Calculations on Sr₅Cu₁₂MnSi₆Se₂₄ (C2, monoclinic) with r2SCANh (remark: the magnetic order is undecided) yield a net magnetic moment μ of 0.10 μ_B/atom.
With HSE06, we obtain for SrPd₃Ti₄O₁₂ (Im-3, cubic) a net magnetic moment μ of 0.00 μ_B/atom.
With r2SCAN, we obtain for ZnTaAsO₆ (P312, trigonal) a net magnetic moment μ of 0.00 μ_B/atom.
With r2SCAN, we obtain for ordered Zn₂Ga₀.₅Al₀.₅AsSe₂ (C222, orthorhombic) a net magnetic moment μ of 0.00 μ_B/atom.
Calculations on La18OTe35 (Pm) with r2SCAN yield a net magnetic moment μ of 0.00 μ_B/atom.
Calculations on Cs₃YF₆ (Ia-3, cubic) with r2SCAN+rVV10 yield a net magnetic moment μ of 0.00 μ_B/atom.
Calculations on KLi₂AgP₂O₇ (C2/c, monoclinic) with r2SCAN+rVV10 yield a net magnetic moment μ of 0.00 μ_B/atom.
With r2SCAN, we obtain for Ba₁₅GdMnSc₁₅O₄₀ (P1, triclinic) (remark: the magnetic order is undecided) a net magnetic moment μ of 0.03 μ_B/atom.
Calculations on La₂Po₂O (Ibam, orthorhombic) with r2SCAN yield a net magnetic moment μ of 0.00 μ_B/atom.
Calculations on Na₃Ta₇N₁₂ (C2/m, monoclinic) with r2SCAN yield a net magnetic moment μ of 0.00 μ_B/atom.
With r2SCAN, we obtain for Pr₃Cu₃Sb₄ (I-43d, cubic) (remark: 4f moments left out) a net magnetic moment μ of 0.00 μ_B/atom.
Calculations on Yb₂HfTa₂C₅ (R-3m, rhombohedral) with r2SCAN (remark: the magnetic order is undecided) yield a net magnetic moment μ of 0.00 μ_B/atom.
With r2SCAN+U, we obtain for NiCr2O7 (C2/c) a net magnetic moment μ of 0.00 μ_B/atom.
With r2SCAN+rVV10, we obtain for Bi12Se19 (C2/m) a net magnetic moment μ of 0.00 μ_B/atom.
Calculations on Ge7V3O20 (Cmmm) with r2SCAN+U yield a net magnetic moment μ of 0.00 μ_B/atom.
Calculations on calcium ferrite-type strontium scandate with r2SCAN yield a net magnetic moment μ of 0.00 μ_B/atom.
Calculations on Ba₃GaN₃ (Cmcm, orthorhombic) with r2SCAN yield a net magnetic moment μ of 0.00 μ_B/atom.
With r2SCAN, we obtain for Ag₈Ru₈O₂₇ (R3m, rhombohedral) a net magnetic moment μ of 0.28 μ_B/atom.
Calculations on TaWB₂ (Pmmn, orthorhombic) with r2SCAN yield a net magnetic moment μ of 0.00 μ_B/atom.
Calculations on beryllium selenide (R3m, rhombohedral) with r2SCAN yield a net magnetic moment μ of 0.00 μ_B/atom.
With r2SCAN, we obtain for Ba₄ZrO₆ (R-3c, rhombohedral) a net magnetic moment μ of 0.00 μ_B/atom.
With r2SCAN+rVV10, we obtain for Na8HgTe4 (P4/mmm) a net magnetic moment μ of 0.00 μ_B/atom.
With r2SCAN, we obtain for thallium metavanadate (P2₁/c, monoclinic) a net magnetic moment μ of 0.00 μ_B/atom.
With r2SCAN, we obtain for CuNbO₄ (P2/c, monoclinic) a net magnetic moment μ of 0.00 μ_B/atom.
Calculations on H₂Si₄C₄O (R-3m, rhombohedral) with r2SCAN yield a net magnetic moment μ of 0.00 μ_B/atom.
Calculations on Zr₄Al₄C₇ (P-3m1, trigonal) with r2SCAN yield a net magnetic moment μ of 0.00 μ_B/atom.
With HSE06, we obtain for Sr₁₂AuTa₇O₃₂ (P1, triclinic) a net magnetic moment μ of 0.00 μ_B/atom.
Calculations on chalcopyrite zinc germanium phosphide (I-42d, tetragonal) with HSE06 yield a net magnetic moment μ of 0.00 μ_B/atom.
Calculations on AgRhS₂ (R3m, rhombohedral) with r2SCAN+rVV10 yield a net magnetic moment μ of 0.00 μ_B/atom.
With r2SCAN+rVV10, we obtain for Li₂LuBiTe₄ (P2/m, monoclinic) a net magnetic moment μ of 0.00 μ_B/atom.
With r2SCAN, we obtain for ordered CdSiSb₀.₅As₁.₅ (C2, monoclinic) a net magnetic moment μ of 0.00 μ_B/atom.
With r2SCAN, we obtain for FeIn₂ (P4/mmm, tetragonal) a net magnetic moment μ of 0.00 μ_B/atom.